Computed values

Within PET-OMAD-S (machine-learned potential), AgSe3Ta [Cmcm, No. 63] is found to have a GH of 23.66 GPa, a Young's modulus (Voigt–Reuss–Hill average) of 64.56 GPa, a highest phonon frequency at q = 0 for the cell used in the calculation of 240.8 cm-1, a Poisson's ratio (Hill) of 0.364, a polycrystalline longitudinal sound velocity of 3.615 km s⁻¹ and an isotropic aggregate VS of 1.669 km s⁻¹.
HgSe3Zn2 [P1, No. 1] was studied in HSE06+D3(BJ), where its computed bandgap equals 1.00 eV.
Within r²SCAN+D3(BJ)+SOC, AgSe5Sn4 [I4/m, No. 87] is found to have a density of states within about 0.2 eV of the Fermi energy of 0.301 states/eV per atom.
Within GGA-PBEsol, AgZn4 [I4/m, No. 87] is found to have a volume of 14.4 Å³ per atom.
A neutral Al vacancy in CuInAl4O8 [F-43m] (28-atom cell) was studied in r²SCAN, where its average outward movement of the atoms coordinating the defect site equals 0.234 Å and its maximum displacement of a host atom from its unrelaxed position equals 0.355 Å.
Within GGA-PBEsol, AlNiRuTi [Pmmm, No. 47] is found to have a density of states within about 0.4 eV of the Fermi energy of 0.678 states/eV per atom.
A (001) film of Ga6Ir4Y (about 9 Å thick (on the ordered crystal's own axes), with Cd for the outermost Ga) was studied in LDA, where its WF equals 4.37 eV.
Cd substituting for Au in Y3Au2Al3 [P31m] (1 in 6) was studied in LDA, where its density of states within about 0.4 eV of the Fermi energy equals 0.732 states/eV per atom.